## CeZrO$_{2}$S$_{2}$ in R3m, rhombohedral
PBE+D3(BJ) results
formation energy: -2.54 eV/atom

## Nb3W2Mo in P3m1, (11-20) surface, 9.1 Å film
PBE results
surface energy: 2.62 J/m2

## L10 NiZn in P4/mmm, (110) surface, 11.5 Å film
PBE+D2 results
remark: doubtful: it includes the strain energy of another functional's geometry
surface energy: 2.18 J/m2

## (0 1 0) CrTaN$_{2}$ surface in Cm, monoclinic, 4.1 Å film
PBEsol results
remark: not the ground state
density of states within about 0.2 eV of the Fermi level: 0.698 states/eV per atom
spin polarisation near the Fermi level: -12.46 %
largest spin moment on one atom: 1.250 μB

## 2H-MoS2 in P63/mmc, Bi substituting for S, under +3.6% of biaxial strain in the (0001) plane, 1 in 16
HSE06 results
calculated gap between filled and empty levels: 0.000 eV

## (1 1 1) AuCu3-type YSn$_{3}$ surface, 13.4 Å film
LDA results
remark: doubtful
density of states within about 0.2 eV of the Fermi level: 0.545 states/eV per atom

## HfZrTi$_{2}$N$_{4}$ in Pmmm, orthorhombic
PBE results
density of states within about 0.4 eV of the Fermi level: 0.408 states/eV per atom

## SnGeSe$_{4}$ in C2/m, monoclinic, nanosheet, 1 layer
PBE+D3(BJ) results
electron affinity: 5.51 eV

## Ta6SnSb in Pm-3
SevenNet-l3i5 (machine-learned potential) results
shear modulus (Hill average): 54.68 GPa
Young's modulus (Hill average): 149.1 GPa
highest zone-centre vibration of the computed cell: 193.9 cm⁻¹
energy of mixing from Ta3Sb and Ta3Sn in the Pm-3n structure: -4.847 meV/atom
Poisson's ratio (Hill average): 0.363
longitudinal speed of sound in a polycrystal: 4.165 km/s

## MnFe$_{2}$Pt$_{2}$Ni$_{7}$ in Pmm2, orthorhombic, Cu$_{\mathrm{Fe}}$ center (next to 12 Ni), 12.5% Cu
PBE results
density of states within about 0.4 eV of the Fermi level: 0.837 states/eV per atom
spin polarisation near the Fermi level: -36.57 %
net spin moment of the cell: 54.84 μB
largest spin moment on one atom: 3.468 μB

## divanadium nitride (V$_{2}$N) in I4$_{1}$/amd, tetragonal, (1 1 0) surface, 5.6 Å film
PET-OMat-S (machine-learned potential) results
surface energy: 2.68 J/m2

## ZrTi$_{3}$N$_{4}$ in Cmmm, orthorhombic, vanadium atom occupying a Zr lattice site, 1 in 4
PBE results
lattice constant a: 6.105 Å
lattice constant b: 8.627 Å
lattice constant c: 3.056 Å
mean distance from the doped site to its 6 nearest neighbours: 2.153 Å
change in volume per atom: -1.918 %

## (11$\bar{2}$0) SnSi$_{3}$ surface in P3m1, trigonal, 8.0 Å film, hydrogen-capped
PET-OMat-S (machine-learned potential) results
surface energy relative to the bulk and H2 molecules: 0.034 J/m²

## (0001) omega-titanium surface, 15.8 Å film
PBE results
work function: 3.68 eV
measured: Ti (hcp, P63/mmc): work function 4.45 eV ((0001) face)

## CuSnO$_{2}$ in P4mm, tetragonal, nanosheet, 2 layers
LDA+U results
remark: doubtful
density of states within about 0.2 eV of the Fermi level: 0.309 states/eV per atom

## (0 1 0) CoPdNi$_{2}$ surface in C2/m, monoclinic, 5.2 Å film
MACE-MPA-0 (machine-learned potential) results
surface energy: 2.02 J/m2

## HfBiZn in P4/mmm, (110) surface, 4.6 Å film
r2SCAN results
remark: doubtful: the cells may differ in a second way, such as a distortion that only some of them made, so their differences needn't come from the stated change
density of states within about 0.2 eV of the Fermi level: 0.277 states/eV per atom

## lanthanum yttrium oxide (LaYO$_{3}$) in P$\bar{3}$m1, trigonal, (11$\bar{2}$0) surface, 7.5 Å film
r2SCAN results
mean distance to the nearest neighbour: 2.240 Å
distance between the film's outermost nuclei: 6.134 Å
shortest distance between two atoms: 2.105 Å

## niobium subcarbide (Nb$_{2}$C) in P$\bar{3}$m1, trigonal, (11$\bar{2}$0) surface, 6.2 Å film
PBE results
density of states within about 0.2 eV of the Fermi level: 0.853 states/eV per atom

## (1 0 0) Au$_{3}$CuSn$_{4}$ surface in C2/m, monoclinic, 16.1 Å film
LDA results
remark: doubtful: it includes the strain energy of another functional's geometry
surface energy: 1.33 J/m2

## (11$\bar{2}$0) Ge$_{4}$SiC$_{3}$ surface in P3m1, trigonal, 6.7 Å film
PW91 results
density of states within about 0.2 eV of the Fermi level: 0.234 states/eV per atom

## demicheleite-(I) (bismuth sulfide iodide), neutral Bi$_{\mathrm{S}}$ center, 24-atom cell, from the pure elements
LDA results
remark: doubtful: it includes the strain energy of another functional's geometry
formation energy: 1.77 eV

## PtCoO$_{2}$ in R$\bar{3}$m, rhombohedral, neutral Pt$_{\mathrm{Co}}$ center, 28-atom cell
PBEsol results
mean outward shift of the defect site's first shell of neighbours: 0.103 Å
largest shift of a host atom: 0.104 Å

## Hf2ZrTiCu4Si8 in I4mm
PET-MAD-S 1.6 (machine-learned potential) results
volume: 14.8 Å³/atom